DFT results

formula, case, theory, remark, "gas permeation barrier, taken as the maximum insertion energy along the easiest path through the glass with respect to the free gas [eV]", "overall diffusion barrier along the optimal minimum-energy path (MEP) through the glass, referenced to the lowest-energy site [eV]"
amorphous SiO2 (densified), "one CO molecule, bottleneck of one cell, ring = 7 Si + 7 O, d(bottleneck center–nearest atom) = 2.03 Å in the unperturbed host, guest–host d_min = 2.41 Å for C···O", r²SCAN on r²SCAN+rVV10 geometries, not checked against measurements; the glass is a bond-switching model, 2.16, 1.96